{"compound": "Sr2MnSnO6", "space_group": "#87", "method": "DFT (r2SCAN)", "remark": "doubtful", "effective mass of electrons [m₀]": 0.69}
{"compound": "LiLa2AgO2Se2", "space_group": "#115", "method": "DFT (r2SCAN)", "effective mass of electrons [m₀]": 0.33}